1. orthorhombic CaIn2Te4 (space group No. 66): r2SCAN+rVV10 theoretical density 5.46 g/cm3, atomisation energy per atom 3.32 eV atom⁻¹
2. C15 SrRh2: r²SCAN theoretical density 8.56 g/cm3, E_compound − E_competing phases -57 meV atom⁻¹, atomisation energy per atom 4.49 eV atom⁻¹, DOS at EF 0.81 per eV per atom [experiment: density = 8.605 g/cm³ (Cu2Mg type (C15))]
3. rhombohedral cadmium(II) phosphate (Cd3(PO4)2) (space group No. 166): r²SCAN theoretical density 6.07 g/cm3, atomisation energy per atom 4.48 eV atom⁻¹ [experiment: Cd3(PO4)2 (P21/c): density = 5.17 g/cm³]
4. K2TiCl6 (space group P-31m): r2SCAN+rVV10 theoretical density 2.03 g/cm3, atomisation energy per atom 3.69 eV atom⁻¹ [experiment: K2TiCl6 (Fm-3m): density = 2.4 g/cm³ (298 K)]